First-principles data

compound	space group	system	method	remark	result	lab value
silver trifluoride	P6₃22	-	DFT-r2SCAN	-	lowest optical phonon at the zone centre (negative if imaginary) 109.0 cm⁻¹	-
GaAl₂As₃	P31m	-	GFN1-xTB (tight binding)	-	lowest optical phonon at the zone centre (negative if imaginary) 42.32 cm⁻¹	-
Ga₇P₂AsSb₄	R3m	-	PET-OMAD-S (machine-learned potential)	-	lowest optical phonon at the zone centre (negative if imaginary) 27.64 cm⁻¹; mean lattice thermal conductivity at 300 K 12.74 W/(m K); lattice thermal conductivity across the c axis at 300 K 13.64 W/(m K); lattice thermal conductivity along the c axis at 300 K 10.94 W/(m K); mean lattice thermal conductivity at 300 K with a single isotope of each element 12.94 W/(m K)	-
GaAl₃As₂PSb	Pm	(001) biaxial strain, ε = -1%	GFN1-xTB (tight binding)	-	lowest optical phonon at the zone centre (negative if imaginary) -36.26 cm⁻¹	-
Mo₂Ag₂Cu	I4mm	+0.8% axial strain in the [001] direction	DFT-r2SCAN	-	lowest optical phonon at the zone centre (negative if imaginary) 75.93 cm⁻¹	-
Tl4GeBi2S	I-42m	-	SevenNet-l3i5 (machine-learned potential)	-	lowest optical phonon at the zone centre (negative if imaginary) 15.64 cm⁻¹	-
ZrSnS₂Se₂	Imm2	-	DFT-r2SCAN	-	lowest optical phonon at the zone centre (negative if imaginary) 33.82 cm⁻¹; mean lattice thermal conductivity at 300 K 1.407 W/(m K); mean lattice thermal conductivity at 300 K with a single isotope of each element 1.411 W/(m K)	-
lanthanum copper oxytelluride	P4/nmm	-	DFT-PBEsol	-	lowest optical phonon at the zone centre (negative if imaginary) 23.79 cm⁻¹	-
YScO2S	P4mm	-	DFT-r2SCAN	-	lowest optical phonon at the zone centre (negative if imaginary) 143.1 cm⁻¹; mean electronic relative permittivity 4.557; mean lattice thermal conductivity at 300 K 14.13 W/(m K); lattice thermal conductivity across the c axis at 300 K 16.21 W/(m K); mean lattice thermal conductivity at 300 K with a single isotope of each element 14.16 W/(m K); long-wavelength refractive index (mean over directions) 2.135	-
Ag₂Au	I4/mmm	(001) biaxial strain, ε = +2%	EAM (force field)	-	lowest optical phonon at the zone centre (negative if imaginary) 87.34 cm⁻¹	-
Ga3AlPAs3	Amm2	-	DFT-r2SCAN	-	lowest optical phonon at the zone centre (negative if imaginary) 65.46 cm⁻¹	-
Rb2OsO2F4	C2/m	+1.5% shear strain between [010] and [100]	DFT-r2SCAN	-	lowest optical phonon at the zone centre (negative if imaginary) 69.54 cm⁻¹; mean electronic relative permittivity 2.546; long-wavelength refractive index (mean over directions) 1.595	-
RuPd₃	Pm3̄m	-	DFT (LDA)	-	lowest optical phonon at the zone centre (negative if imaginary) 166.8 cm⁻¹	-
LiSrP	P6̄m2	+2.4% biaxial strain in (112̄0), no Poisson relaxation	DFT-HSE06	-	lowest optical phonon at the zone centre (negative if imaginary) 109.6 cm⁻¹	-
La₂PtPdP₂	P6̄m2	(0001) biaxial strain, ε = -1%	PET-OMat-S (machine-learned potential)	-	lowest optical phonon at the zone centre (negative if imaginary) 52.13 cm⁻¹	-
NbIr2	I4/mmm	-	MACE-MPA-0 (machine-learned potential)	-	lowest optical phonon at the zone centre (negative if imaginary) 20.95 cm⁻¹	-
BaNiO₂	Cmcm	applied [001]–[010] shear of +1.2%	DFT-r2SCAN	-	lowest optical phonon at the zone centre (negative if imaginary) 37.22 cm⁻¹	-
TiTe2	R-3m	-	DFT (LDA)	-	lowest optical phonon at the zone centre (negative if imaginary) 98.34 cm⁻¹	-
Ti₂N₂O	I4/mmm	lattice fixed to that of Zr₂N₂O	DFT-r2SCAN	doubtful	lowest optical phonon at the zone centre (negative if imaginary) -199.9 cm⁻¹	-
Mg2SnSiN4	I-42m	at 4 GPa	DFT-r2SCAN	-	lowest optical phonon at the zone centre (negative if imaginary) 211.1 cm⁻¹; mean electronic relative permittivity 4.873; long-wavelength refractive index (mean over directions) 2.208; birefringence (extraordinary less ordinary index) -0.170	-
Zn4S2SeTe	I-4	-	DFT-r2SCAN	-	lowest optical phonon at the zone centre (negative if imaginary) 74.12 cm⁻¹; mean lattice thermal conductivity at 300 K 14.19 W/(m K); lattice thermal conductivity across the c axis at 300 K 14.05 W/(m K); lattice thermal conductivity along the c axis at 300 K 14.46 W/(m K); mean lattice thermal conductivity at 300 K with a single isotope of each element 15.08 W/(m K)	-
Ag₁₀PtAu	Fmmm	(100) biaxial strain, ε = -1.5%	EAM (force field)	-	lowest optical phonon at the zone centre (negative if imaginary) 48.12 cm⁻¹	-
HfAlS	P4/nmm	-	DFT-PBEsol	-	lowest optical phonon at the zone centre (negative if imaginary) 86.02 cm⁻¹	-
wurtzite beryllium oxide	-	under 2 GPa	DFT-PBEsol	-	lowest optical phonon at the zone centre (negative if imaginary) 323.9 cm⁻¹; mean lattice thermal conductivity at 300 K 386.7 W/(m K); lattice thermal conductivity across the c axis at 300 K 387.3 W/(m K); lattice thermal conductivity along the c axis at 300 K 385.6 W/(m K); mean lattice thermal conductivity at 300 K with a single isotope of each element 394.9 W/(m K)	BeO (P63mc) at ambient pressure: thermal conductivity = 210 W/(m K) (300 K); BeO (bromellite, P63mc) at ambient pressure: thermal conductivity = 370 W/(m K) (in the basal plane); BeO (wurtzite, P63mc) at ambient pressure: thermal conductivity = 260 W/(m K)
Ti₃GaC	Cmcm	-0.8% axial strain in the [001] direction	DFT-r2SCAN	-	lowest optical phonon at the zone centre (negative if imaginary) 139.7 cm⁻¹	-
Ga₆PSb₅	Pmm2	-	DFT-r2SCAN	-	lowest optical phonon at the zone centre (negative if imaginary) 46.81 cm⁻¹; mean lattice thermal conductivity at 300 K 17.74 W/(m K); mean lattice thermal conductivity at 300 K with a single isotope of each element 18.06 W/(m K)	-
Zn₅S₃SeTe	R3m	-	DFT-PBEsol	-	lowest optical phonon at the zone centre (negative if imaginary) 34.79 cm⁻¹	-
zircon-type lutetium orthovanadate	I4₁/amd	under 6 GPa	DFT-PBEsol	-	lowest optical phonon at the zone centre (negative if imaginary) 44.56 cm⁻¹; mean electronic relative permittivity 4.584; long-wavelength refractive index (mean over directions) 2.141; birefringence (extraordinary less ordinary index) 0.188	-
YGaSe3	P3m1	-	MACE-MPA-0+D3(BJ) (machine-learned potential)	-	lowest optical phonon at the zone centre (negative if imaginary) 41.63 cm⁻¹	-
MgAuAgIn	F4̄3m	-	DFT-PBEsol	-	lowest optical phonon at the zone centre (negative if imaginary) 75.98 cm⁻¹	-
CoPdAs	F4̄3m	lattice fixed to that of RuPdAs	PET-OMat-S (machine-learned potential)	-	lowest optical phonon at the zone centre (negative if imaginary) 154.0 cm⁻¹	-
CuAu-ordered copper aluminum diselenide	P4̄m2	+0.8% axial strain in the [110] direction	DFT (LDA)	-	lowest optical phonon at the zone centre (negative if imaginary) 53.23 cm⁻¹	-